With PBEsol, we obtain for Be₂Si₂PAs₃ in C2 a CBM effective mass of 0.35 m0.